First-principles data

HSE06 hybrid DFT gives RbSbB2O6 (No. 31) a computed band gap of 4.84 eV. HSE06 hybrid DFT gives Ba3PtSe5 (P63/mcm) a computed band gap of 0.37 eV. HSE06 hybrid DFT predicts that Cu2BeSiS4 (I-42m) has a computed band gap of 2.76 eV. r2SCAN meta-GGA predicts that LiBF4 (No. 82) has a computed band gap of 9.22 eV.